Simulation summary

We ran PBEsol on a 2D sheet of Zn2PBr (uniaxially strained by -1.5% along a shortest lattice vector) (remark: doubtful) and found that its E_vac − E_VBM is 4.16 eV.
We ran HSE06@PBE on a 2D sheet of indium monotelluride and found that its E_vac − E_VBM is 5.81 eV.
When a 2D sheet of Mg2SiSe6S is calculated with PBE (remark: doubtful), the E_vac − E_VBM is 6.02 eV.
When a 2D sheet of BiSbSe3 is calculated with RPBE, the E_vac − E_VBM is 5.66 eV.